Ti2Ni2GeSi (Pmc21), (010) surface, 7.0 Å film
functional: r2SCAN
surface energy γ: 2.42 J m-2

P₄N₆O(010) surface (Pnnm), film 6.9 angstroms in thickness
functional: r2SCAN
surface energy γ: 1.16 J m-2

RbIO₂F₂(100) surface (Pca2₁), film 4.2 angstroms in thickness
functional: SevenNet-0 (machine-learned potential)
surface energy γ: 0.13 J m-2

KInSe(100) surface (Cmcm), film 12.1 angstroms in thickness
functional: PBEsol
surface energy γ: 0.56 J m-2

Au₂SiTe₄(101) surface (I4̄2m), film 10.4 angstroms in thickness
functional: r2SCAN+SOC
remark: doubtful: it includes the strain energy of another functional's geometry
surface energy γ: 0.22 J m-2

TaCuZn₂(110) surface (P4/mmm), film 7.9 angstroms in thickness
functional: HSE06
remark: doubtful: it includes the strain energy of another functional's geometry
surface energy γ: 1.84 J m-2

ZnO(001) surface (Pnma), film 5.2 angstroms in thickness
functional: r2SCAN
surface energy γ: 0.54 J m-2

CaMg₆Y₂(101̄0) surface (P6/mmm), film 15.6 angstroms in thickness
functional: PBEsol
surface energy γ: 0.93 J m-2

VW₈Mo₄(101̄1) surface (R3̄m), film 11.4 angstroms in thickness
functional: PBEsol
surface energy γ: 3.81 J m-2

orthorhombic Pd₂Sn(010) surface, film 4.3 angstroms in thickness
functional: PBEsol
surface energy γ: 1.33 J m-2

La₂AuP₂O(110) surface (C2/m), film 4.0 angstroms in thickness
functional: r2SCAN
surface energy γ: 0.89 J m-2

NaAuC₂(110) surface (P4/mmm), film 13.1 angstroms in thickness
functional: r2SCAN
surface energy γ: 0.22 J m-2